First-principles data

At the r2SCAN on HSE06 geometries level, a S substitutional on N adjacent to a Ti substitutional on Al in w-aluminum nitride (charge 0, spin 1, about C3v symmetry, nucleus: Al with 4 N at 1.84 to 1.91 Å, 3.19 Å from the atom with the most spin, mean of 6 alike) shows an e²qQ/h of ²⁷Al of -3.87 MHz and a spin density integrated over the atom's Voronoi cell of 0.011 electrons.